DFT-HSE06 run on wurtzite aluminium nitride, calcium on the aluminum site complexed with calcium on the aluminum site (CaAl–CaAl), charge +1, spin 3/2, about C1 symmetry, nucleus: Ca with 5 N at 2.16 to 2.73 Å, part of the defect, 2.28 Å from the atom with the most spin (remark: the ground state is unsure) finished: quadrupole coupling eQVzz/h of ⁴³Ca = 3.44 MHz, field-gradient asymmetry η = 0.33, net spin on the atom (in its Voronoi cell) = 0.064 electrons, net s spin on the atom (in its PAW sphere) = 0.006 electrons, net p spin on the atom (in its PAW sphere) = 0.018 electrons, net d spin on the atom (in its PAW sphere) = 0.042 electrons
DD-PBE0 on HSE06 geometries run on beta-Ga2O3 [C2/m], Fe on Ga's site next to S on O's site, charge 0, spin 5/2, on the O site with 3 Ga at a mean 1.91 Å and the Ga site with 6 O at a mean 2.00 Å, about C1 symmetry, nucleus: Fe with 5 O at 1.94 to 2.15 Å and 1 S at 2.31 Å, part of the defect and with the most spin (remark: transition-metal guests' couplings missed their lab check; the orbital term is left out, and may be large) finished: isotropic ⁵⁷Fe hyperfine coupling a = -20.4 MHz, axial ⁵⁷Fe hyperfine coupling b (A∥ = a + 2b) = -0.38 MHz